Relaxed structures from a DFT study of (3-dimethylaminopropyl)dimethylindium adsorbed on hydroxylated bixbyite In2O3(111), with 3.4 bridging OH per nm²

They can include metastable forms and reference structures, such as a clean host or a free molecule. Learned potentials proposed many of the starting structures, and made any amorphous part.

A slab (C7H30In49NO78), relaxed in r2SCAN+rVV10 with the first 49 atoms held:
165
Lattice="14.3236 0 0 -7.1618 12.4046 0 0 0 32" pbc="T T F"
H 4.276 0.312 5.001
H 11.913 3.546 5
H 5.291 8.563 5
H 0.086 6.326 5.257
H -1.729 9.163 5.256
H 1.632 9.319 5.257
O 4.125 0.157 5.938
O 12.12 3.493 5.937
O 5.232 8.755 5.94
O -0.043 6.332 6.211
O 1.694 9.202 6.211
O -1.659 9.272 6.21
O 3.449 5.996 6.622
O -3.696 6.417 6.621
O 0.241 12.394 6.621
O 8.838 3.029 6.812
O 5.363 3.233 6.812
O 7.277 6.14 6.812
O 10.528 0.131 6.859
O 2.008 3.218 6.858
O 8.942 9.053 6.859
In -1.904 5.331 7.169
In 3.492 8.091 7.17
In -1.595 11.385 7.169
In 3.666 1.933 7.328
In 7.031 1.986 7.265
In 10.812 2.209 7.328
In 9.084 5.096 7.264
In 5.364 5.319 7.264
In 7 8.26 7.328
In -0.003 8.269 7.389
In 1.7 5.216 7.525
In -3.497 8.32 7.525
In 1.79 11.269 7.525
In 0.347 2.245 7.673
In -5.394 10.978 7.673
In 5.04 11.583 7.672
O 1.87 0.644 7.817
O 12.826 1.298 7.816
O 6.782 10.46 7.818
O -0.257 4.351 8.133
O 3.517 10.007 8.134
O -3.268 10.448 8.133
O 5.279 0.783 8.196
O 11.002 4.181 8.196
O 5.197 7.437 8.195
O -1.653 7.294 8.305
O 1.667 7.327 8.305
O -0.021 10.185 8.306
O 7.322 2.252 9.348
O 5.459 4.967 9.36
O 8.727 5.228 9.357
O 10.535 1.864 9.555
O 3.49 2.339 9.562
O 7.444 8.195 9.58
O 1.955 4.885 9.708
O -3.906 8.274 9.718
O 1.954 11.647 9.697
O 0.288 2.015 9.857
O -5.559 11.125 9.862
O 5.242 11.65 9.852
In 6.859 10.194 10.123
In 2.049 0.862 10.168
In 5.411 1.27 10.203
In 12.533 1.348 10.158
In 10.506 4.039 10.207
In 5.557 7.074 10.211
In 0.008 4.131 10.301
In -3.57 10.336 10.299
In 3.56 10.333 10.305
In 7.174 4.138 10.367
In 1.785 6.942 10.426
In -2.038 7.397 10.431
In 0.263 10.489 10.44
In 8.754 1.187 10.472
In 3.821 4.217 10.482
In 8.922 6.995 10.507
O -0.283 6.254 10.782
O 1.881 9.025 10.801
O -1.605 9.523 10.789
O -1.926 3.395 10.966
O 5.173 9.033 10.955
O -3.268 12.369 10.976
O 6.867 0.045 11.149
O 10.847 5.932 11.156
O 3.754 6.419 11.172
O 5.62 3.038 11.389
O 8.89 3.412 11.462
O 6.981 6.027 11.459
O 12.616 0.94 12.32
O 1.644 0.972 12.331
O 7.121 10.524 12.272
O 9.114 0.856 12.485
O 0.32 3.941 12.484
O -3.889 10.157 12.525
O 3.585 10.665 12.508
O 3.432 4.085 12.554
O 9.101 7.463 12.613
O 0.365 10.222 12.826
In -0.335 6.009 12.936
O 1.463 7.012 12.866
O -1.836 7.618 12.866
In -1.737 9.692 12.949
In 2.099 9.107 12.978
In -1.681 3.016 13.11
In 5.313 9.429 13.101
In -3.694 12.316 13.125
In 14.293 0.03 13.22
In 3.377 6.088 13.32
In -3.546 6.281 13.294
In 8.63 9.4 13.3
In 0.155 12.381 13.339
In 5.204 3.029 13.421
In 10.824 0.171 13.488
In 1.9 2.921 13.477
In 8.951 2.892 13.481
In 7.367 6.358 13.456
O -1.944 4.988 13.802
O 3.784 8.121 13.816
O -1.805 11.605 13.802
O 7.033 2.089 13.95
O 6.907 8.333 14.03
O 3.638 1.797 14.086
O 10.88 2.262 14.084
O 8.874 5.02 14.208
O 5.53 5.182 14.173
O 0.011 1.958 14.426
O -5.547 11.37 14.408
O 5.46 11.452 14.418
O 1.92 11.909 14.727
O 2.327 4.741 14.771
O -3.821 7.201 15.212
H -0.161 1.957 15.375
H 5.534 11.321 15.37
H -5.497 11.423 15.369
H 1.798 5.066 15.506
C 5.609 5.267 15.624
H -2.949 7.369 15.585
H 5.916 3.142 15.741
H 1.869 12.029 15.68
H 6.589 5.658 15.907
H 4.867 5.993 15.975
H 10.919 3.343 16.23
H 7.534 2.18 16.277
C 5.417 3.929 16.316
In 9.372 5.575 16.313
H 4.355 3.673 16.363
H 7.638 7.7 16.354
H -2.417 4.752 16.592
C 10.979 4.239 16.852
C 8.097 7.114 17.153
H 8.97 2.322 17.299
C 7.881 2.401 17.288
N 7.501 3.756 17.691
C 6.038 3.916 17.707
H 8.759 7.774 17.719
H 7.317 6.74 17.816
H 10.996 3.972 17.908
H 7.466 1.646 17.977
H 5.815 4.857 18.22
H 5.587 3.11 18.311
H 9.092 3.872 19.05
C 8.012 4.016 19.033
H 7.792 5.045 19.323
H 7.562 3.338 19.777

A slab (C7H30In49NO78), relaxed in r2SCAN+rVV10 with the first 49 atoms held:
165
Lattice="14.3236 0 0 -7.1618 12.4046 0 0 0 32" pbc="T T F"
H 4.276 0.312 5.001
H 11.913 3.546 5
H 5.291 8.563 5
H 0.086 6.326 5.257
H -1.729 9.163 5.256
H 1.632 9.319 5.257
O 4.125 0.157 5.938
O 12.12 3.493 5.937
O 5.232 8.755 5.94
O -0.043 6.332 6.211
O 1.694 9.202 6.211
O -1.659 9.272 6.21
O 3.449 5.996 6.622
O -3.696 6.417 6.621
O 0.241 12.394 6.621
O 8.838 3.029 6.812
O 5.363 3.233 6.812
O 7.277 6.14 6.812
O 10.528 0.131 6.859
O 2.008 3.218 6.858
O 8.942 9.053 6.859
In -1.904 5.331 7.169
In 3.492 8.091 7.17
In -1.595 11.385 7.169
In 3.666 1.933 7.328
In 7.031 1.986 7.265
In 10.812 2.209 7.328
In 9.084 5.096 7.264
In 5.364 5.319 7.264
In 7 8.26 7.328
In -0.003 8.269 7.389
In 1.7 5.216 7.525
In -3.497 8.32 7.525
In 1.79 11.269 7.525
In 0.347 2.245 7.673
In -5.394 10.978 7.673
In 5.04 11.583 7.672
O 1.87 0.644 7.817
O 12.826 1.298 7.816
O 6.782 10.46 7.818
O -0.257 4.351 8.133
O 3.517 10.007 8.134
O -3.268 10.448 8.133
O 5.279 0.783 8.196
O 11.002 4.181 8.196
O 5.197 7.437 8.195
O -1.653 7.294 8.305
O 1.667 7.327 8.305
O -0.021 10.185 8.306
O 7.309 2.245 9.328
O 5.443 4.945 9.328
O 8.713 5.209 9.324
O 10.552 1.843 9.523
O 3.479 2.338 9.528
O 7.448 8.216 9.521
O 1.941 4.88 9.69
O -3.906 8.281 9.691
O 1.953 11.648 9.689
O 0.291 2.021 9.848
O 5.261 11.647 9.846
O -5.552 11.137 9.852
In 2.057 0.871 10.172
In 5.412 1.285 10.207
In 12.536 1.346 10.168
In 10.501 4.046 10.204
In 5.558 7.069 10.205
In 6.886 10.182 10.164
In 0 4.138 10.316
In -3.573 10.331 10.318
In 3.573 10.335 10.31
In 7.157 4.136 10.364
In 8.759 1.203 10.457
In 3.815 4.216 10.466
In 1.784 6.925 10.456
In 8.9 6.986 10.457
In -2.061 7.389 10.457
In 0.265 10.49 10.453
O -0.291 6.248 10.774
O 1.895 9.023 10.77
O -1.604 9.534 10.778
O 5.19 9.034 10.942
O -1.935 3.385 10.95
O -3.259 12.381 10.969
O 6.865 0.055 11.146
O 10.831 5.925 11.125
O 3.76 6.419 11.137
O 5.595 3.046 11.374
O 8.884 3.331 11.372
O 6.991 6.033 11.374
O 12.646 0.942 12.311
O 1.649 0.984 12.309
O 7.179 10.478 12.299
O 9.147 0.855 12.455
O 0.265 3.949 12.495
O 3.324 4.066 12.47
O 9.021 7.494 12.456
O -3.845 10.195 12.512
O 3.609 10.662 12.48
O 1.483 6.987 12.81
O -1.885 7.607 12.767
O 0.367 10.225 12.755
In -0.353 6.037 12.96
In 2.107 9.096 12.951
In -1.747 9.666 12.97
In -1.693 3.055 13.114
In 5.359 9.409 13.103
In -3.683 12.328 13.122
In 7.157 12.401 13.202
In 7.356 0.005 13.316
In 3.492 6.053 13.33
In 10.644 6.341 13.317
In 8.969 2.956 13.444
In 5.233 3.164 13.446
In 7.277 6.289 13.446
In 10.842 0.172 13.46
In 1.891 2.925 13.466
In 8.749 9.298 13.463
O -2.01 5.057 13.782
O 3.779 8.143 13.775
O 7.056 2.116 13.874
O 8.953 5.05 13.886
O 5.465 5.233 13.892
O -1.769 11.593 13.89
O 3.684 1.821 14.041
O 10.893 2.265 14.044
O 6.908 8.298 14.038
O 0.031 1.938 14.402
O -5.527 11.398 14.36
O 5.462 11.454 14.395
O 2.176 4.776 14.705
O -4.135 8.106 14.706
O 1.94 11.839 14.66
H -0.028 9.176 14.944
H -1.629 8.479 15.303
H 5.534 11.333 15.347
H -5.377 11.51 15.309
H -0.094 1.933 15.357
H 2.378 4.735 15.644
H -4.294 7.951 15.642
H 1.817 12.066 15.587
C -0.798 9.068 15.716
H 7.081 1.066 16.115
H -3.917 12.399 16.203
In -1.527 11.081 16.32
H -4.287 10.682 16.633
H -0.091 7.235 16.684
C -3.622 11.533 16.804
C 6.951 0.327 16.91
C -0.209 8.304 16.905
H 0.797 8.673 17.126
H 7.932 0.002 17.265
H 6.463 0.838 17.745
H -2.094 8.071 17.891
H -3.707 11.825 17.852
C -1.087 8.422 18.142
N -1.216 9.81 18.608
H 0.85 10.204 18.575
H -0.712 7.782 18.959
H -3.261 9.645 19.027
C 0.008 10.265 19.262
C -2.339 9.938 19.529
H -0.106 11.306 19.56
H -2.435 10.976 19.849
H 0.235 9.66 20.154
H -2.205 9.309 20.423
